{"formula": "Ta3W3B4", "sg": "Cm", "case": "N substituting for B (site 1 of 3), 1 in 12", "xc": "r2SCAN", "density of states within about 0.4 eV of the Fermi level [states/eV per atom]": 0.320}
{"formula": "Ga1 In2 Sb3", "sg": "Imm2", "case": "(0 1 0) face, 20.3 Å thick film", "xc": "r2SCAN", "ionization energy [eV]": 4.62}
{"formula": "As1 Hf1 P1 Zr1", "sg": "R3m", "case": "neutral Zr vacancy (V_Zr), supercell size: 28 atoms, reference: pure elements", "xc": "r2SCAN", "defect formation energy [eV]": 3.94}
{"formula": "Ag1 Ba1 Si1", "sg": "Immm", "case": "neutral Si antisite on the Ag site (Si_Ag), calculated in a cell of 24 atoms", "xc": "PBEsol", "density of states within about 0.4 eV of the Fermi level [states/eV per atom]": 0.592}
{"formula": "Ga1 Mg1 Sc1", "sg": "P63/mmc", "case": "neutral Ga vacancy (V_Ga), calculated in a cell of 36 atoms", "xc": "HSE06", "density of states within about 0.4 eV of the Fermi level [states/eV per atom]": 0.313}
{"formula": "Cd2 Hg2 Se3 Te1", "sg": "P3m1", "case": "neutral Hg antisite on the Cd site (Hg_Cd) (next to 1 Se and 3 Te), calculated in a cell of 32 atoms", "xc": "r2SCAN50", "calculated widest gap near the Fermi level [eV]": 2.238, "calculated gap between filled and empty levels [eV]": 2.238}
{"formula": "Au7 Pd5", "case": "(100)-oriented film, approximately 13 Å in thickness, {10-12}-oriented with respect to the parent hexagonal axes", "xc": "r2SCAN", "density of states within about 0.2 eV of the Fermi level [states/eV per atom]": 0.517}
{"formula": "Ge3 Pt12 Si1", "sg": "Cm", "xc": "PET-OMat-S (machine-learned potential)", "shear modulus (Hill average) [GPa]": 43.59, "Young's modulus (Hill average) [GPa]": 121.5, "highest zone-centre vibration of the computed cell [cm⁻¹]": 347.1, "energy of mixing from Pt3Si and Pt3Ge in the C2/m structure [meV/atom]": 2.540, "Poisson's ratio (Hill average)": 0.394, "longitudinal speed of sound in a polycrystal [km/s]": 3.797}
{"formula": "orthorhombic MgSiN2", "sg": "Pna21", "case": "Re substituting for Mg, 25% Re", "xc": "LDA", "remark": "doubtful", "net spin moment of the cell [μB]": 0.034}
{"formula": "Bi2 Ce1 Li3", "sg": "P-3m1", "case": "(10-10) face, 12.1 Å thick film", "xc": "PBEsol+SOC", "surface energy [J/m2]": 0.89}
{"formula": "Ag1 Au1 Sc1", "sg": "P4/nmm", "case": "(1 0 0) face, 8.8 Å thick film", "xc": "mTASK", "density of states within about 0.2 eV of the Fermi level [states/eV per atom]": 0.446}
{"formula": "Mg2RhAl4Ge2", "sg": "C2/m", "case": "neutral Rh interstitial, 36-atom cell", "xc": "HSE06", "density of states within about 0.4 eV of the Fermi level [states/eV per atom]": 0.150}
{"formula": "Ca2 Ga1 In1 N2", "sg": "P4mm", "case": "neutral Ga antisite on the N site (Ga_N) (next to 1 Ga), calculated in a cell of 24 atoms", "xc": "HSE06", "density of states within about 0.4 eV of the Fermi level [states/eV per atom]": 0.169}
{"formula": "Ag1 Cl6 Li1 Mn1 Pb1", "sg": "R3", "xc": "HSE06", "bulk modulus [GPa]": 26}
{"formula": "Se4 Sn3", "sg": "R-3m", "xc": "rVV10", "density of states within about 0.4 eV of the Fermi level [states/eV per atom]": 0.516}
{"formula": "O1 Zn1", "sg": "Pnma", "case": "(0 0 1) face, 10.4 Å thick film", "xc": "PBEsol", "electron affinity [eV]": 4.36, "experiment": "O1 Zn1 (P63mc): electron affinity 4.2 eV"}
{"formula": "BaCa", "sg": "P4/nmm", "case": "(100) surface, 14.0 Å film", "xc": "MS0", "work function [eV]": 2.46}
{"formula": "S3 Se2 Sn4 Te3", "sg": "P3m1", "xc": "OFR2", "density of states within about 0.4 eV of the Fermi level [states/eV per atom]": 0.258}
{"formula": "Al1 Pd6 Ta1", "sg": "P4/mmm", "case": "substitutional Ag on the Pd site (Ag_Pd) (next to 4 Al and 8 Pd), 1/24 substitution", "xc": "rMS-RPBEl", "remark": "doubtful: it includes the strain energy of another functional's geometry", "substitution energy [eV]": 0.91}
{"formula": "Al13 Ge2 P10 Sb5", "sg": "P1", "case": "mid pair", "xc": "r2SCAN", "shortest distance between the two Ge atoms [Å]": 4.631}
{"formula": "D019 Mn3Ge", "xc": "SevenNet-0 (machine-learned potential)", "volume [Å³/atom]": 12.1}
{"formula": "Al1 O6 Sc3", "sg": "C2/m", "case": "neutral O vacancy (V_O) (3-fold site), supercell size: 40 atoms, reference: pure elements", "xc": "vdW-DF2", "remark": "doubtful: it includes the strain energy of another functional's geometry", "defect formation energy [eV]": 6.79}
{"formula": "F6 Nb1 Zn1", "sg": "R-3", "case": "(11-20) face, 10.5 Å thick film", "xc": "r2SCAN+rVV10", "ionization energy [eV]": 4.14}
{"formula": "Cu2 Ge1 Se3", "sg": "Cmc21", "xc": "HSE06", "lattice constant a [Å]": 11.80, "lattice constant b [Å]": 6.842, "lattice constant c [Å]": 6.507, "density [g/cm³]": 5.520, "mean distance to the nearest neighbour [Å]": 2.382, "shortest distance between two atoms [Å]": 2.339, "experiment": "Cu2 Ge1 Se3 (tetragonal): density 5.57 g/cm³ (300 K)"}
{"formula": "SrCa3Zn2", "sg": "P4mm", "case": "neutral Ca vacancy (13-fold site), 24-atom cell", "xc": "PBEsol+D3(BJ)", "density of states within about 0.4 eV of the Fermi level [states/eV per atom]": 0.920}
{"formula": "P1 Pb1 Pt5", "sg": "P4/mmm", "xc": "TASK", "density of states within about 0.4 eV of the Fermi level [states/eV per atom]": 0.334}
{"formula": "alpha-PbO2-type MgF2", "case": "(0 1 0) face, 5.6 Å thick film", "xc": "HSE06", "electron affinity [eV]": 1.76}
{"formula": "H1 N1 Sr1", "sg": "Cmcm", "case": "(0 0 1) face, 13.6 Å thick film", "xc": "TM", "surface energy [J/m2]": 0.43}
{"formula": "SiSe2", "sg": "P-4m2", "case": "sheet, 3 layers", "xc": "rSCAN", "electron affinity [eV]": 3.71}
{"formula": "Au1 In1 Pd2 Sn2", "sg": "P-3m1", "case": "(11-20) face, 4.6 Å thick film", "xc": "r2SCAN+SOC", "work function [eV]": 4.60}
{"formula": "Al4 In1 P5", "sg": "I-4", "case": "(1 0 0) face, 4.4 Å thick film", "xc": "r2SCAN", "electron affinity [eV]": 4.77}
{"formula": "Ca2Ir2InSn3", "sg": "Cm", "case": "(010) surface, 6.5 Å film", "xc": "HSE06", "calculated band gap [eV]": 0.00}